Calculated properties

Calculations on EuCl$_2$ (europium chloride) (Fm$\bar{3}$m, no. 225) with r²SCAN+rVV10 yield a maximum magnetic moment on an individual atom of 6.90 μ_B, a saturation magnetic polarisation J$_s$ of 1.00 T and a FM stabilisation energy against the most favourable competing order of 2 meV per magnetic atom.

Calculations on ZrTiTe$_4$ (zirconium titanium telluride) (C2/m, no. 12) with r²SCAN+rVV10 yield an atomic volume of 29.1 Å^3/atom.

With DFT (r2SCAN), we obtain for Y2Zn3Bi4 (P63/mmc) an E$_f$ of -0.39 eV atom⁻¹.

With DFT (r2SCAN), we obtain for UPtGe (uranium platinum germanide) (P6$_3$mc, no. 186) a maximum magnetic moment on an individual atom of 2.23 μ_B, a saturation magnetic polarisation J$_s$ of 0.00 T, a spin polarization ratio at the Fermi energy (absolute value) of 0.0 % and a FM stabilisation energy against the most favourable competing order of -26.2 meV per magnetic atom.

With DFT (r2SCAN), we obtain for BeNa$_2$O$_4$Si (Pmn2$_1$, no. 31) a ρ of 2.85 g/cm3, an energy relative to the most stable decomposition products of 93 meV per atom and a cohesive energy per atom of 5.33 eV atom⁻¹.

With DFT (r2SCAN), we obtain for Li$_2$ZnTiO$_4$ (lithium zinc titanium oxide) (Pmn2$_1$, no. 31) an E$_f$ of -2.54 eV atom⁻¹.

Calculations on Ta$_3$WC$_3$ (tantalum tungsten carbide) (R3m, no. 160) with DFT (r2SCAN) yield an E$_f$ of -0.55 eV atom⁻¹.

Calculations on CsInSn$_2$Te$_6$ (cesium indium tin telluride) (P1, no. 1) with DFT (r2SCAN) yield a total magnetic moment per atom of 0.00 μB/atom.